DFT results

crystal  symmetry  case  functional  ⟨d_NN⟩ [Å]  film thickness measured between the outermost atomic centers [Å]  closest atom–atom distance [Å]
Zr6NbRh5  Immm  (001) surface, 13.7 Å film  DFT-r2SCAN  2.777  11.66  2.652
In5Ag(010) surface  Cmmm, No. 65  film 13.1 angstroms in thickness  DFT-r2SCAN  3.185  11.55  3.169